Computed values

When Rb4OI2 (I4/mmm) is calculated with r²SCAN+rVV10, the net magnetic moment μ is 0.00 μB per atom.

When Y2Au2InBi (I-42d) is calculated with DFT-PBE, the net magnetic moment μ is 0.00 μB per atom.